formula; symmetry; system; method; computed Eg [eV]
monoclinic NaOH; -; -2% (001) biaxial strain; GGA-PBE; 2.90
Nb2Si; Fm-3m; -; r2SCAN+rVV10; 0.00